Calculated properties

formula  symmetry  method  result
Ca₄HgSn₂  R3̄m, no. 166  r²SCAN  Fermi-level density of states g(E_F) in the presence of SOC 0.03 per eV per atom
Sc₂Ni₂Sn  P4/mbm, no. 127  r²SCAN  Fermi-level density of states g(E_F) in the presence of SOC 0.70 per eV per atom
MgMnIr₂  P4/mmm, no. 123  r²SCAN  Fermi-level density of states g(E_F) in the presence of SOC 0.54 per eV per atom; cohesive energy per atom with spin-orbit coupling (SOC) 4.81 eV/atom
Y₃Pt₄Ga₇  C2/m, no. 12  r²SCAN  Fermi-level density of states g(E_F) in the presence of SOC 0.44 per eV per atom